Relaxed structures from a DFT study of these cases:
- bulk wurtzite AlN; stress-free
- bulk bcc Nb; stress-free
- a shorted capacitor of wurtzite AlN (0001) between Nb(111) electrodes; 8 cation planes thick, bcc Nb strained to fit the film, abrupt single-domain model

They can include metastable forms, forms that only their symmetry keeps from distorting, and reference structures, such as a clean host or a free molecule. Many lattices were held, and may come from another functional. Learned potentials proposed many of the starting structures, and made any amorphous part.

A periodic stack of film and electrode (56 Al, 56 N and 27 Nb atoms), relaxed in r2SCAN+rVV10 with its third lattice vector free:
139
Lattice="-1.5503 8.0558 0 -7.7517 2.6853 0 -0.0037 -0.0284 28.8399" pbc="T T T"
Al -3.146 5.344 0.008
Al -4.654 8.083 0.009
Al -9.277 10.706 0.009
Al -4.658 2.674 0.118
N -1.579 2.667 1.819
N -6.193 5.342 1.819
N -7.753 8.065 1.819
N -4.659 2.673 1.941
N -3.116 5.341 1.893
N -4.67 8.058 1.894
N -9.29 10.731 1.893
Al -1.554 0.89 2.444
Al -1.553 6.246 2.445
Al -7.759 6.253 2.374
Al -4.667 6.253 2.445
Al -6.216 3.588 2.489
Al -3.088 3.564 2.487
Al -6.222 8.923 2.489
N -1.554 0.884 4.342
N -1.556 6.249 4.343
N -7.758 6.253 4.3
N -4.66 6.255 4.343
N -6.207 3.575 4.368
N -3.101 3.563 4.367
N -6.215 8.935 4.368
Al -4.657 2.672 4.949
Al -1.544 2.672 4.933
Al -6.213 5.369 4.933
Al -3.109 5.36 4.936
Al -7.765 8.032 4.933
Al -4.654 8.044 4.935
Al -1.558 8.04 4.936
N -4.656 2.673 6.838
N -1.549 2.673 6.827
N -6.209 5.363 6.827
N -3.107 5.359 6.831
N -7.76 8.039 6.827
N -4.654 8.045 6.831
N -1.555 8.042 6.831
Al -1.554 0.883 7.42
Al -6.207 3.572 7.419
Al -3.102 3.567 7.419
Al -7.756 6.253 7.423
Al -4.657 6.255 7.42
Al -1.555 6.252 7.421
Al -6.209 8.936 7.419
N -1.554 0.886 9.316
N -6.204 3.572 9.315
N -3.102 3.567 9.315
N -7.755 6.254 9.312
N -4.656 6.254 9.316
N -1.552 6.253 9.316
N -6.208 8.938 9.315
Al -4.654 2.674 9.905
Al -1.549 2.677 9.908
Al -6.209 5.362 9.908
Al -3.105 5.358 9.903
Al -7.755 8.039 9.908
Al -4.656 8.046 9.902
Al -1.552 8.045 9.903
N -7.752 2.675 11.796
N -4.654 2.674 11.806
N -1.543 2.68 11.804
N -6.213 5.364 11.803
N -3.104 5.358 11.797
N -7.754 8.034 11.803
N -4.655 8.046 11.796
Al -1.554 0.889 12.38
Al -6.206 3.577 12.392
Al -3.095 3.567 12.391
Al -7.753 6.254 12.431
Al -4.657 6.252 12.381
Al -1.548 6.253 12.38
Al -6.209 8.934 12.392
N -1.558 0.89 14.267
N -6.209 3.584 14.288
N -3.088 3.566 14.287
N -4.656 6.248 14.267
N -1.544 6.257 14.266
N -6.213 8.93 14.287
N -7.753 6.255 14.361
Al -4.654 2.675 14.845
Al -3.097 5.371 14.848
Al -1.565 2.651 14.92
Al -6.177 5.361 14.922
Al -4.646 8.035 14.851
Al -1.565 8.044 14.851
Al -7.767 8.068 14.92
N -4.654 2.675 16.717
N -3.083 5.39 16.721
N -4.637 8.016 16.725
N -1.588 8.047 16.726
N -1.576 2.611 16.868
N -6.136 5.372 16.872
N -7.797 8.1 16.87
Al -3.229 1.689 17.421
Al -7.696 4.417 17.389
Al -4.508 4.402 17.421
Al -1.623 4.439 17.386
Al -6.19 7.227 17.39
Al -7.771 9.992 17.423
Al -3.104 7.148 17.504
Nb -1.632 2.375 19.426
Nb -5.903 5.448 19.423
Nb -7.986 8.264 19.427
Nb -7.273 3.305 20.141
Nb -2.818 4.633 20.122
Nb -5.44 8.145 20.138
Nb -4.657 2.677 20.977
Nb -3.107 7.147 21.087
Nb -7.763 6.255 21.208
Nb -2.11 1.772 22.092
Nb -5.164 5.315 22.097
Nb -8.254 8.961 22.096
Nb -7.249 3.532 22.996
Nb -2.617 4.465 23.005
Nb -5.67 8.042 23
Nb -7.76 6.228 23.758
Nb -4.658 2.656 23.855
Nb -3.11 7.127 23.936
Nb -2.112 1.715 24.942
Nb -8.291 8.961 24.947
Nb -5.134 5.321 24.953
Nb -7.148 3.572 26.007
Nb -2.618 4.335 26.008
Nb -5.765 8.089 26.006
Nb -7.764 6.227 26.279
Nb -4.663 2.647 26.441
Nb -3.107 7.126 26.55
N -6.186 3.485 28.146
N -3.173 3.545 28.145
N -6.178 8.961 28.145
N -1.513 0.784 28.233
N -1.647 6.218 28.229
N -4.626 6.303 28.229
N -7.763 6.225 28.311
Al -1.603 2.59 28.726
Al -6.145 5.321 28.725
Al -7.788 8.079 28.726
